Calculated properties

- InGaZnO4 (amorphous, quench rate = 3 K/ps), O atom (bonded to 2 In and 1 Ga; 2.91 Å from the defect) at an O vacancy (charge 0; the missing O was bonded to 1 In, 1 Ga and 2 Zn; nearest metals Ga at 1.5 Å, Zn at 1.5 Å, In at 2.2 Å, Zn at 2.5 Å and Zn at 3.6 Å): HSE06 on r2SCAN geometries (remark: such values missed their lab check; a learned potential made the glass) ¹⁷O quadrupolar coupling constant C_Q 3.40 MHz